| Formula | Symmetry | System | Theory | Lowest zone-centre optic mode frequency (negative when imaginary) [cm⁻¹] |
|---|---|---|---|---|
| CaAlNi4 | F-43m, cubic | lattice parameters set to CaMgNi4 values | DFT-PBEsol | 120.4 |